First-principles data

Task: estimate the DFT (r2SCAN) result for AuPt2Te3 (space group P-3m1).
Answer: theoretical Eg 0.00 eV